Computed values

the study of adsorption in HSE06 (starting from r2SCAN's structures) gives the (001) surface plane of YTi2Ir2 (I4/mmm) (remark: on one of two sides that nearly tie) an adsorption energy of H by HSE06 of -0.661 eV.
the study of adsorption in HSE06 (starting from r2SCAN's structures) predicts that the (110) surface plane of Rb2Zn3O4 (C2/c) (remark: at this coverage) has an adsorption energy of H by HSE06 of 0.16 eV.
the study of adsorption in HSE06 (starting from r2SCAN's structures) predicts that the (100) surface of Cu3TaTe4 (P-43m) (remark: at this coverage) has an adsorption energy of H by HSE06 of 0.93 eV.
the study of adsorption in HSE06 (starting from r2SCAN's structures) gives the (310) surface plane of Bi2GeO5 (Cmc2_1) an adsorption energy of H by HSE06 of -0.46 eV.
the study of adsorption in HSE06 (starting from r2SCAN's structures) gives the (10-14) surface plane of YHfAs2 (R-3m) an adsorption energy of H by HSE06 of 0.07 eV, an adsorption energy of S by HSE06 of -0.52 eV and an adsorption energy of H less that of S by HSE06 of 0.59 eV.
the study of adsorption in HSE06 (starting from r2SCAN's structures) predicts that the (110) surface plane of Ta2TcOs (Fm-3m) has an adsorption energy of H by HSE06 of -1.135 eV.
the study of adsorption in HSE06 (starting from r2SCAN's structures) predicts that the (010) surface of SrNb2O4 (Pbcm) (remark: at this coverage) has an adsorption energy of H by HSE06 of 0.32 eV.
the study of adsorption in HSE06 (starting from r2SCAN's structures) gives the (001) surface plane of ZrTa2N (P4/nmm) an adsorption energy of H by HSE06 of 0.123 eV.